Simulation summary

- Cs4Au6S5 in No. 157: PW91 theoretical energy gap 2.60 eV
- Pb2SSe in P4/mmm, +2% uniaxial strain along [001]: PBEsol a-axis lattice constant 4.240 Å, lattice parameter c 6.122 Å, D_calc 7.928 g/cm3, avg. NN distance rNN 2.998 Å, distance from sulfur to the closest atom in its first coordination shell 2.998 Å, maximum first-shell bond length around sulfur 3.061 Å
- MoSSe, atomically thin sheet, biaxial strain ε∥ = +6%: LAK theoretical smallest valence-to-conduction band gap at the same k-point 1.132 eV
- ordered TiS1.5Te0.25Se0.25 in No. 6: PET-MAD-S 1.6 (machine-learned potential) (remark: doubtful: it includes the strain energy of another functional's geometry) ΔHf -1.41 eV/atom
- ordered Sn0.25Ge0.5Si0.25O2 in No. 12: PBEsol harmonic mean of the directional hole effective masses 1.338 mₑ
- WSe3 in No. 130, -0.5% equibiaxial strain in (001): GFN1-xTB (tight binding) (remark: doubtful: it relaxed to a cell whose proportions differ from the given one's by over 8%) volume 26.1 Å³/atom
- SnPbSi2Ge4 in No. 6: PBE a-axis lattice constant 7.343 Å, lattice parameter b 4.183 Å, lattice parameter c 13.90 Å, D_calc 5.306 g/cm3, avg. NN distance rNN 2.504 Å, β (conventional cell) 99.64 deg
- SbFeO3 in No. 160, uniaxial strain ∥ [0001]: -0.75%: SevenNet-l3i5 (machine-learned potential) strain energy 0.241 meV per atom, axial stress under uniaxial loading (tensile positive) -0.766 GPa